{"formula": "RbLi2As", "sg": "Fm-3m", "xc": "AM05", "electron effective mass m* [m0]": 0.15}
{"formula": "Ba2SrAs2", "sg": "P-3m1", "case": "+0.75% equibiaxial strain in (0001)", "xc": "DFT-HSE06", "calculated bandgap [eV]": 0.9}
{"formula": "Zr2Te3SeCl4", "sg": "Cm", "xc": "PET-MAD-S 1.6 (machine-learned potential)", "remark": "without LO-TO splitting", "highest phonon wavenumber at q = 0 (without LO–TO splitting) [1/cm]": 272}
{"formula": "Y6AlGaN2", "sg": "Fm-3m", "case": "[110], [001] shear strain component = +2.25%", "xc": "DFT-PBEsol", "electronic DOS in a window of about ±0.2 eV centered on the Fermi energy [states/eV per atom]": 0.380, "strain energy [meV atom⁻¹]": 2.147, "shear component of the stress tensor [GPa]": 1.465}
{"formula": "Nb4Pt", "sg": "I4/m", "xc": "DFT-PBEsol", "electronic DOS in a window of about ±0.4 eV centered on the Fermi energy [states/eV per atom]": 0.863, "G_VRH [GPa]": 76.15, "VRH Young's modulus [GPa]": 203.7, "elastic constant C11 [GPa]": 315.7, "elastic constant C12 [GPa]": 151.0, "elastic constant C13 [GPa]": 162.1}
{"formula": "Ag4SnSb", "sg": "C2/m", "xc": "DFT-PBEsol", "remark": "doubtful: the cells may differ in a second way, such as a distortion that only some of them made, so their differences needn't come from the stated change", "electronic DOS in a window of about ±0.2 eV centered on the Fermi energy [states/eV per atom]": 0.252, "Drude ħω_p (rms average over x, y and z) [eV]": 5.480, "orientation-averaged ρλ product [10⁻¹⁶ Ω m²]": 16.46}
{"formula": "PbHg2Zn2Se5", "sg": "I-4m2", "xc": "DFT-r2SCAN", "mean atomic volume [Å3/atom]": 28}
{"formula": "Sc2PbTiO6", "sg": "R3", "xc": "AM05", "mean electronic dielectric constant ε∞": 6.159, "n_avg (long-wavelength limit, mean over directions)": 2.482, "optical birefringence (extraordinary minus ordinary)": -0.089}
{"formula": "CuBiW2O8", "sg": "P1", "xc": "rVV10", "remark": "doubtful: it includes the strain energy of another functional's geometry", "enthalpy of formation [eV atom⁻¹]": -1.9}
{"formula": "AlIn2Se2P2", "sg": "C2/m", "xc": "DFT-HSE06", "mean atomic volume [Å3/atom]": 22}
{"formula": "wurtzite InSb", "sg": "P63mc", "xc": "TM", "remark": "doubtful: the gap is so narrow that the bands may be crossed or inverted", "calculated direct gap Eg,dir [eV]": 0.099, "experiment": "InSb (cubic, F-43m): band gap 0.18 eV (300 K)"}
{"formula": "Be5STe4", "sg": "R3m", "xc": "MACE-MPA-0 (machine-learned potential)", "mean atomic volume [Å3/atom]": 21}
{"formula": "Si2CGe", "sg": "P-4m2", "xc": "DFT-r2SCAN", "mean atomic volume [Å3/atom]": 15}
{"formula": "Ag2NiSn", "sg": "P4/mmm", "case": "at the lattice parameters of Cu2NiSn", "xc": "BLYP", "calculated bandgap [eV]": 0.0}
{"formula": "B4PAsSb2", "sg": "Pmm2", "xc": "PET-OMat-S (machine-learned potential)", "B0 [GPa]": 116}
{"formula": "TiTaW4", "sg": "Cmmm", "xc": "DFT-r2SCAN", "remark": "without LO-TO splitting", "highest phonon wavenumber at q = 0 (without LO–TO splitting) [1/cm]": 268}
{"formula": "Y3Au3Ag3Al2Ga", "sg": "Imm2", "case": "uniaxial [001] strain of +3.6%", "xc": "DFT-HSE06", "mean atomic volume [Å3/atom]": 20}
{"formula": "Ca2NiIn", "sg": "P4/mmm", "xc": "PET-OMat-S (machine-learned potential)", "highest zone-center phonon frequency of the computed cell [1/cm]": 196.4}
{"formula": "La2Ni3Ge", "sg": "P-6m2", "xc": "DFT-r2SCAN", "electrical resistivity at 300 K [μΩ·cm]": 39}
{"formula": "delafossite PdCoO2", "sg": "R-3m", "xc": "DFT-r2SCAN", "remark": "doubtful: two programs disagree under PBEsol", "lattice parameter c [Å]": 17.76, "average of the 2 shortest interatomic distances from the Pd site [Å]": 1.998, "experiment": "a = 2.83, c = 17.743 Å (delafossite)"}
{"formula": "L12 Ag3In", "case": "[110], [001] shear strain component = +1.8%", "xc": "PET-MAD-S 1.6 (machine-learned potential)", "remark": "without LO-TO splitting", "highest phonon wavenumber at q = 0 (without LO–TO splitting) [1/cm]": 146}
{"formula": "NbTiMn4", "sg": "F-43m", "xc": "mBEEF", "remark": "doubtful", "electronic DOS in a window of about ±0.2 eV centered on the Fermi energy [states/eV per atom]": 0.560, "spin polarization ratio near the Fermi energy [%]": 29.55, "max. atomic spin moment ms [μ_B]": 1.938}
{"formula": "MgHg3SeTe3", "sg": "R3m", "case": "+0.8% biaxial strain in the (0001) plane", "xc": "SOGGA", "frequency of the lowest Γ-point optical mode (negative values denote imaginary frequencies) [1/cm]": 15.51}
{"formula": "Pb3SiGe4", "sg": "R3m", "xc": "PET-OMAD-S (machine-learned potential)", "remark": "without LO-TO splitting", "highest phonon wavenumber at q = 0 (without LO–TO splitting) [1/cm]": 386}